Computed values

TlCrVI6(11-20) (space group P312, no. 149), 7.1 Å film by HISS -> net magnetic moment 0.67 μB per atom
Fe2CoB2(101) (space group P4/mbm, no. 127), 5.0 Å film by DFT-HSE06 -> net magnetic moment 1.43 μB per atom
V2NbMoTe8 (space group Pmm2, no. 25) by rVV10 -> net magnetic moment 0.15 μB per atom
Cr2Pt6B (space group Fm-3m, no. 225) by DFT-PBEsol -> net magnetic moment 0.79 μB per atom
MgMoF6 (space group C2/m), sheet, 1 layer by DFT (LDA) -> net magnetic moment 0.25 μB per atom
MnSn4Te2Se3 (space group Cm) by DFT-HSE06 -> net magnetic moment 0.50 μB per atom
Fe13In3 (space group Amm2) by DFT-r2SCAN -> net magnetic moment 2.17 μB per atom
IrCoCuAl, (110) surface slab, about 8 Å thick, with Ni for the outermost Al by DFT-PBEsol -> net magnetic moment 0.58 μB per atom
FeCo4 (space group I4/m, no. 87) by DFT (LDA) -> net magnetic moment 1.88 μB per atom [expt.: Fe0.2Co0.8 (alloy): saturation moment per atom = 1.95 μB]
NiC4N2H8O4 (space group C2/m, no. 12), free-standing 2D crystal, 1 layer by DFT-PBEsol -> net magnetic moment 0.11 μB per atom
Na6CrFeSi2C2O14 (space group Pm, no. 6) by BEEF-vdW (remark: not the ground state) -> net magnetic moment 0.31 μB per atom
V2CdBr6 (space group C2/m, no. 12), free-standing 2D crystal, 2 layers by r²SCAN+D3(BJ)-ATM (remark: not the ground state) -> net magnetic moment 0.67 μB per atom
ZrVSe4 (space group P2/m, no. 10), free-standing 2D crystal, 1 layer by TM -> net magnetic moment 0.19 μB per atom
Al2Co2Ni2CuAg (space group Cmmm) by DFT-HSE06 -> net magnetic moment 0.44 μB per atom
CrMn2Al (space group P4/mmm), (110) surface, 8.0 Å film by DFT-r2SCAN (remark: doubtful) -> net magnetic moment 0.74 μB per atom
Pt4Ni5, (100) surface slab, about 8 Å thick ({110} on the underlying cubic axes) by DFT-PBEsol -> net magnetic moment 0.58 μB per atom